Bi2 Br1 S4 Sb1 in C2/m / r²SCAN shifted to the HSE06 gap with spin–orbit coupling / computed onset above band gap: 0.51 eV / onset of direct absorption at 10 per μm: 1.30 eV / direct absorption at 589 nm: 30 per μm / efficiency of an ideal solar cell 0.5 μm thick by direct absorption: 2.8 %
Ag1 Al2 Au6 in C2/m / DFT-r2SCAN / formation energy: -0.15 eV per atom
Cu3 Ge4 La2 Rh1 in P-4m2 / DFT-r2SCAN / resistivity times mean free path along worst axis: 21.5 ×10⁻¹⁶ Ω m²
Ga1 Mn4 Ti5 in P4/mmm / DFT-r2SCAN / log moment slope with log volume: 5.20 / hydrostatic bulk modulus: 107 GPa
Ag3S2Br2 in C2/m / DFT-r2SCAN / wavelength (dip in reflectance): 580 nm / reflectance (dip in reflectance): 10 %
Ag2Au4Sn3 in C2/m / DFT-r2SCAN / electrons per atom (filled shells, Sn 5p): 2.7 / band centre from the Fermi level (filled shells, Sn 5p): -3.39 eV
Ag3 Pd1 Ti8 in P4/mmm / DFT-r2SCAN / volume: 16.8 Å³ per atom
Al1 Ga2 La1 in Ama2 / DFT-r2SCAN / states at the Fermi level per eV per atom of its element (La 5d): 0.45 / states at the Fermi level per eV per atom of its element (La 4f): 0.073 / states at the Fermi level per eV per atom of its element (Ga 4s): 0.021 / states at the Fermi level per eV per atom of its element (Ga 4p): 0.21 / states at the Fermi level per eV per atom of its element (Al 3p): 0.22
Br6 Li1 Pu1 Rb2 in P21/c / r²SCAN+rVV10 / electron density of states mass: 13 m_e / effective density of conduction states at 300 K: 1.2e+21 per cm³ / distance to the next conduction band of its spin: 0.00 eV / distance to the conduction bottom of the other spin: 1.69 eV / hole density of states mass: 24 m_e / effective density of valence states at 300 K: 2.9e+21 per cm³
K2 Mg2 S2 Se1 in C2/m / r²SCAN+rVV10 shifted to the HSE06 gap / refractive index at 589 nm (at 26° from c): 1.96 / refractive index at 589 nm (along b): 1.97 / refractive index at 589 nm (at 60° from a): 2.03
In5 Ir1 Y3 in P-62m / DFT-r2SCAN / interband ε2 (3 eV): 17 / interband ε2 (5 eV): 8.0
Ca3 Cu2 Sn3 in C2/m / DFT-r2SCAN / formation energy: -0.47 eV per atom
Ba3 Ga3 Nb1 O14 Si2 in P321 / DFT-r2SCAN / bulk over shear modulus: 2.07 / longitudinal sound speed: 5.70 km/s / transverse sound speed: 3.09 km/s / mean sound speed: 3.45 km/s / Debye temperature: 423 K / minimum lattice thermal conductivity: 1.1 W/(m K)
S3 Sn1 Tl1 in P-1 / DFT-HSE06 / computed band gap: 2.01 eV
Tl2CeAs2O6 in C2/m / r²SCAN+rVV10 / electrons per atom (filled shells, Tl 6s): 1.8 / band centre from the valence band top (filled shells, Tl 6s): -3.91 eV / electrons per atom (filled shells, Tl 6p): 0.7 / band centre from the valence band top (filled shells, Tl 6p): -3.40 eV / electrons per atom (filled shells, Ce 5d): 1.4 / band centre from the valence band top (filled shells, Ce 5d): -4.27 eV
Ba1 In2 O4 in Pnma / r²SCAN with spin–orbit coupling / valence spin splitting: 0.00 meV / valence spin splitting coefficient α: 0.00 eV Å / conduction spin splitting: 0.00 meV / conduction spin splitting coefficient α: 0.00 eV Å
Br7 Hg1 Rb4 in C2/m / r²SCAN+rVV10 / mean Bader basin volume (Rb): 29.3 Å³ / mean Bader basin volume (Hg): 26.2 Å³ / mean Bader basin volume (Br): 41.6 Å³
Cu1 Sn1 Y1 in P63/mmc / DFT-r2SCAN / electrons per atom (filled shells, Sn 5p): 3.4 / band centre from the Fermi level (filled shells, Sn 5p): -2.60 eV
K2ZrSi3O9·H2O in P212121 / DFT-r2SCAN / mean Bader charge (K): 0.89 e / mean Bader charge (Zr): 2.76 e / mean Bader charge (H): 0.62 e / mean Bader charge (Si): 3.33 e / mean Bader charge (O): -1.58 e
ordered Ca2Mg0.5Zn0.5 in P4/mmm / DFT-r2SCAN / unscreened plasma energy of free electrons: 4.34 eV / least unscreened plasma energy over polarisations: 4.13 eV / lowest plasmon: 9.58 eV / plasmonic quality −ε1/ε2 at 633 nm: 2.2 / sunlight absorbed by an opaque piece: 27 % / daylight through a 10 nm film: 60 %
Cu1 O4 S1 in P21/m / r²SCAN+U+rVV10 / electrons per atom (filled shells, Cu 3d): 9.2 / band centre from the valence band top (filled shells, Cu 3d): -2.96 eV / electrons per atom (filled shells, S 3p): 1.2 / band centre from the valence band top (filled shells, S 3p): -6.49 eV / electrons per atom (filled shells, O 2p): 4.9 / band centre from the valence band top (filled shells, O 2p): -3.37 eV
BaLaGa in P4/nmm / DFT-r2SCAN / volume: 36.8 Å³ per atom
PbZnIn2O6 in R3 / DFT-r2SCAN / electrons per atom (filled shells, Pb 6s): 0.9 / band centre from the valence band top (filled shells, Pb 6s): -6.85 eV / electrons per atom (filled shells, Pb 6p): 0.9 / band centre from the valence band top (filled shells, Pb 6p): -3.16 eV / electrons per atom (filled shells, Zn 3d): 9.9 / band centre from the valence band top (filled shells, Zn 3d): -3.95 eV
Ca2 H7 K3 in I4/mmm / DFT-r2SCAN / hole mass (in the ab plane): 7.5 m_e / hole mass (along c): 14 m_e